Computed values

crystal, system, method, remark, result
a-InGaZnO (In:Ga:Zn = 2:3:1), "Ga atom (bonded to 4 O at 1.83 to 1.88 Å) (the 3rd highest in coupling of 5 such), defect-free, quenched sample 3", HSE06 on r2SCAN geometries, such values missed their lab check; a learned potential made the glass, C_Q (e²qQ/h) of ⁷¹Ga 14.6 MHz
amorphous indium gallium oxide with an atomic In:Ga ratio of 1:1, "O atom (bonded to 1 In and 2 Ga; 2.75 Å from the defect) at an O vacancy with one H 2.6 Å away (charge -1; as H on metal; the missing O was bonded to 2 In and 1 Ga; the metals nearest to the vacant site are Ga at 1.6 Å, In at 1.9 Å, In at 2.0 Å, Ga at 3.6 Å and In at 3.7 Å)", LAK on r2SCAN geometries, "such values missed their lab check; a learned potential made the glass; metals trap two of the electrons, and in HSE06 such forms are almost never as stable as charge +1", NQCC C_Q for ¹⁷O 4.89 MHz
amorphous In2O3, "In atom (with a share of the trapped electrons; neighbours O at 2.09, 2.09, 2.14 and 2.63 Å; nearest metal In at 2.88 Å; 2.19 Å from the defect) at an O vacancy (charge 0; the missing O was bonded to 4 In; nearest metals In at 1.7 Å, In at 2.2 Å, In at 2.3 Å, In at 2.6 Å and In at 3.8 Å)", DFT (r2SCAN), a learned potential made the glass; it may ionize in a larger cell; includes a lasting rearrangement of the glass, change in s-orbital occupation in the atomic sphere relative to the same atom in the defect-free structure 0.13
pristine (0001) facet of Co, "ordered monolayer of the phosphonic acid C12H24F3O3P (R-PO(OH)2 → RPO3H* + ½ H2, R = 12,12,12-trifluorododecyl), 4.76 molecules per nm², 1 per cell", BEEF-vdW on rev-vdW-DF2 geometries, this kind of calculation missed its lab check; such changes were mostly too negative, work function change upon coating -0.26 eV
intergranular diffusion of Ru along the Σ5 (001) twist grain boundary of fcc Rh, -, DFT (r2SCAN), this method missed its lab check, energy of substitutional Ru above the most favourable Ru configuration there 0.00 eV; ΔE(Ru_Rh–V_Rh) vs. the lowest-energy Ru configuration there 1.33 eV; energy of the Ru interstitial/interstitialcy relative to the lowest-energy Ru configuration there 1.70 eV
the product complex of the gas-phase ligand exchange W(CH3)6 + BH3 → WH(CH3)5 + BH2CH3, singlet, ωB97X-D3(BJ), -, r_W–C (bond cleaved in the reaction) 3.74 Å; MBO of the W–C bond that breaks in the reaction 0.00; r_B–H (bond cleaved in the reaction) 1.32 Å; MBO of the B–H bond that breaks in the reaction 0.49; distance between the W and H atoms that become bonded in the reaction 1.89 Å; Mayer bond order for the tungsten–hydrogen bond established in the course of the reaction 0.43
CH4 adsorbed on α-cristobalite SiO2(101) with 4.9 NH2 per nm², "coverage 0.61 per nm², intact", HSE06-D3//r2SCAN+rVV10, "not checked against measurements; the surface is metastable, as it has a lower form", adsorption energy E_ads (negative = exothermic) -0.21 eV
bare 4H-SiC(11-20), "reacted PH3 (split into PH2 (on C) and H (on Si)), coverage 0.93 per nm²", r2SCAN on r2SCAN+rVV10 geometries, other products may be lower, E_vac(with adsorbate) − E_vac(without adsorbate) -0.53 eV
hexagonal La2O3, boron at the lanthanum position (B_La), r2SCAN with HSE06 band edges, r2SCAN misplaces the host's 4f levels; the carriers may be the host's own; a charge may not be stable; the host's gap may be too narrow; the carriers probably lie mostly on the host's atoms, transition level ε(2+/3+) measured from the VBM 0.73 eV; transition level ε(2+/3+) measured down from the CBM 4.55 eV; transition level ε(0/2+) measured from the VBM 1.20 eV; transition level ε(0/2+) measured down from the CBM 4.08 eV
a-InGaZnO (In:Ga:Zn = 1:2:1), "O atom (bonded to 1 In, 1 Ga and 1 Zn; 3.05 Å from the defect) at an O vacancy (charge +2; the missing O was bonded to 1 In, 1 Ga and 1 Zn; nearest metals Zn at 2.4 Å, Ga at 2.8 Å, In at 2.9 Å, Ga at 3.1 Å and Ga at 3.2 Å)", DFT (r2SCAN), such values missed their lab check; a learned potential made the glass, NQCC C_Q for ¹⁷O 5.89 MHz; quadrupole asymmetry parameter η 0.60
"Ni(CO)* on Si-precovered Ni-terminated δ-Ni2Si(100) (cell axes ordered b < a < c, 15.3 Si per nm²)", 1.05 nm² cell, r2SCAN+rVV10//rev-vdW-DF2, the same calculation in rev-vdW-DF2 missed its lab check on clean surfaces, "reaction energy to form it from solid nickel and gaseous CH4, H2O and H2 1.19 eV; change in adsorbate binding energy from the clean surface (positive = weakened, negative = strengthened) -0.01 eV"
"aqueous conversion of [WF2(OH)3(H2O)]⁻ (octahedral, triplet) to [WOF2(OH)]⁻ (square planar, singlet)", balanced by liquid water, ωB97M-V/SMD//B3LYP-D4 with no outer waters, not checked against measurements, ΔG°(25 °C) 27.2 kJ/mol
CdF2(111), "ligand transfer F* + SiHCl(CH3)2 → Cl* + SiHF(CH3)2, which hands Cl to a top Cd atom (originally bonded to 7 F), 1.50 nm² cell", rev-vdW-DF2//r2SCAN+rVV10, r2SCAN+rVV10 missed its lab check on barriers; a more strongly bound state lies off this path, "highest overall barrier between any state and a later state, with the desorption step counted 0.31 eV"
intermediate of the gas-phase ligand exchange Mo(CH2CHCH2)Cp(CO)2 + AlH(CH3)2 → MoHCp(CO)2 + Al(CH2CHCH2)(CH3)2, "singlet, with both the old and the new bonds", PBE0-D3(BJ)//ωB97X-D3(BJ), not checked against measurements, relative enthalpy at 298 K (vs. separated reactants) -41.5 kJ/mol
"Sn at the Σ3 (112)[1-10] twin (coherent, symmetric tilt) in bcc W", "substituting for W, 8.13 solute atoms per nm²", r2SCAN + Landauer transport, this method missed its lab check on pure metals' clean boundaries; may not be converged, added area-specific resistance vs. the undoped boundary 1.22 fΩ m²; specific resistance 2.22 fΩ m²; average probability of electron reflection 65.0 %; conductance per area from the Landauer formula 0.2932 ×10¹⁵ S/m²
gaseous Co(vtms)(CO)2(NO)⁺, "doublet, cation of: dicarbonyl(nitrosyl)(vinyltrimethylsilane)cobalt", ωB97X-D3(BJ), -, smallest C-Co-vtms angle 101 degrees; largest C-Co-vtms angle 104 degrees; N-Co-vtms angle 136 degrees